Simulation summary

1. TiSi$_{2}$C$_{3}$ (P3m1): r²SCAN0 computed E$_{g}$^dir 2.910 eV
2. In$_{3}$Al$_{2}$P$_{2}$As$_{3}$ (R3m), (0001) biaxial strain, ε = -1%: r²SCAN computed E$_{g}$^dir 0.927 eV
3. LiSr$_{2}$NS (P4/mmm): HSE computed E$_{g}$^dir 1.418 eV, harmonic mean of the directional hole effective masses 0.731 m0
4. InAl$_{2}$As$_{2}$Sb (Pm): B1WC computed E$_{g}$^dir 0.993 eV
5. Cu$_{2}$InGaO$_{4}$ (C2/m): LDA+U computed E$_{g}$^dir 0.971 eV
6. Cs$_{2}$KAc$_{3}$Te$_{6}$ (C2/m): r²SCAN+D3(BJ) computed E$_{g}$^dir 2.427 eV
7. Ga4AlPAs4 (R3m), -1.5% biaxial strain in the (0001) plane: GGA-PBEsol computed E$_{g}$^dir 0.807 eV
8. CdZnS2 (Pmn21): SCAN+rVV10 computed E$_{g}$^dir 1.881 eV
9. CdZn$_{2}$S$_{3}$ (I$\bar{4}$m2), (001) biaxial strain, ε = +1.5%: HSE computed E$_{g}$^dir 2.780 eV
10. Sr2AuAs (Fm-3m): r²SCAN0 computed E$_{g}$^dir 1.909 eV
11. Al$_{2}$NP (Pmc2$_{1}$), (010) biaxial strain, ε = -3%: mBJ computed E$_{g}$^dir 1.364 eV
12. InAl2PAs2 (I-4m2), at 2 GPa: MS2 computed E$_{g}$^dir 1.713 eV